First-principles data

Compound; System; Theory; Remark; Result
amorphous In-Ga-Zn oxide (In:Ga:Zn = 4:1:1); "In atom (bonded to 6 O; 3.64 Å from the defect) at an O vacancy holding two H (charge +2; as one H on metal and a hydroxyl; the missing O was bonded to 3 In and 1 Zn; nearest metals Zn at 1.9 Å, In at 2.1 Å, In at 2.2 Å, In at 2.4 Å and In at 3.6 Å)"; HSE06 on r2SCAN geometries; "such values missed their lab check, which had only other elements; a learned potential made the glass"; ¹¹⁵In quadrupolar coupling constant C_Q 102 MHz
Mo at the fcc Cu Σ5 (310)[001] symmetric tilt GB; solute replacing Cu at 1.6 Å from the GB plane, coverage of 1 atom per 0.81 nm²; r2SCAN meta-GGA; this method missed its lab check; solute binding energy relative to a substitutional site in bulk Cu, negative if bound -0.26 eV
clean RuAl(110); "Ga atom (in ClGa; bonded to Cl, and to 2 Ru of the surface) of reacted GaCl3 (split into ClGa (on Ru) and 2 × Cl (on Al and Ru)), coverage = 1.00/nm2"; r2SCAN+rVV10; other products may be lower; "Ga-Cl bond distance 2.13 Å; shortest Ga–Ru_surf bond distance 2.38 Å; distance from Ga to the farthest surface Ru atom bonded to it 2.51 Å; Δz above the uppermost heavy atom of the adsorbate-free surface 2.0 Å"
amorphous Al2O3 surface with an OH density of 7.2 nm⁻²; "Mo(CO)6 adsorbed on a full inhibitor layer of butylamine (bound by BuNH2 + OH* → C4H10N* + H2O; 3.6 per nm²), less one molecule per cell,, lateral cell area 1.11 nm², under 10 Pa of gas"; transition-state theory on r2SCAN+rVV10; "not checked against measurements; one patch of a glass that a learned potential made; the slab has a lower form; with estimated vibrations"; log10 of the equilibrium fractional coverage by the intact molecule at 250 °C, ignoring reactions -7.0
gas-phase reaction SiH3(CH2tBu) → SiH3 + CH2tBu; -; a collision-limit estimate on ωB97M-V//PBE0-D3(BJ); not checked against measurements; "log10(k∞,max/s⁻¹) at 200 °C -20.5; log10(k∞,max/s⁻¹) at 300 °C -13.5; log10(k∞,max/s⁻¹) at 400 °C -8.6"
atomic Cl adsorbed on Ni-terminated δ-Ni2Si(100) (axes b < a < c); -; optB88-vdW//rev-vdW-DF2; the same calculation in rev-vdW-DF2 missed its lab check; "ΔE_ads (negative for stable adsorption) -3.51 eV; E_form using HCl gas and H2 gas as references -1.31 eV"
V_O near the a-Al2O3/a-InGa3Zn2O8 interface; 1.7 Å into the amorphous InGa3Zn2O8 from interface 2, total charge 0, reaction: the O vacancy + H2 → 2 H on its cations; RPBE; "one path at one site in one model; more than one step, with one saddle converged; not checked against measurements"; "forward reaction barrier 1.21 eV; ETS − EFS 1.14 eV"
gaseous Mo(CO)(N2)⁻; quartet, anion of: carbonyl(dinitrogen)molybdenum; ωB97M-V//ωB97X-D3(BJ); "a ground state's spin is unsure; spin-contaminated"; Eel(S = 5/2) − Eel(S = 3/2) 0.23 eV